Simulation summary

formula, space group, case, expt., functional, computed largest energy gap near the Fermi level [eV], computed E_LUMO − E_HOMO [eV]
trirutile-type MgBi2O6, -, "As_Bi defect, 1/8 substitution", "MgBi2O6 (P42/mnm): band gap 1.8 eV (approximate, n-type conducting)", B3LYP+SOC, 1.253, 1.253
orthorhombic ordered Ge0.5Si0.5O2, #47, -, -, HSE06, 5.181, 5.181